First-principles data

When the P + Tl system (two neutral atoms in free space) (lowest state identified, atoms colliding head-on, vs. initial relative kinetic energy) is calculated with scalar-relativistic Hartree-Fock (remark: not checked against measurements), the closest-approach distance at 300 eV is 0.843 Å, the closest-approach distance at 1000 eV is 0.600 Å and the closest-approach distance at 3000 eV is 0.418 Å.